Computed values

The O–In complex (O_i–In_Si) in elemental silicon (charge +1, Cs symmetry, local vibrational mode: the 2nd highest of 2, mainly a stretch of Si-O) was studied in PBEsol at r2SCAN's lattice (remark: the structure may be metastable in r2SCAN), where its harmonic wavenumber (64-site cell, one k-point) equals 596 cm-1.

The band of the N-N stretch of NH2 bonded to N (mixed with the skeletal bend at Mo bonded to four F and two N; one mode per cell) at the reacting site after the step N-MoF5* + N2H4 → N-MoF4(NHNH2)* + HF (earlier: MoF6 binds at N-H and loses F as HF; one surface proton had also moved) on β-Si3N4(0001) with surface densities of 6.0 nm⁻² for NH2 and 6.0 nm⁻² for NH (cell area 1.5 nm²) was studied in rev-vdW-DF2 (remark: such values missed their lab check in r2SCAN+rVV10; the product may have lower forms), where its harmonic wavenumber equals 1173 cm-1.

The band of the O-H stretch of weakly hydrogen-bonded OH bonded to Si (one mode per cell) at the reacting site before the step O-H* + Hf(MeCp)2Me(OMe) → O-Hf(MeCp)2(OMe)* + CH4 on (101)-oriented alpha-cristobalite SiO2 with 4.9 Q3 Si-OH surface sites per nm² (cell area 1.6 nm²) was studied in rev-vdW-DF2 (remark: such values missed their lab check in r2SCAN+rVV10), where its harmonic wavenumber equals 3540 cm-1.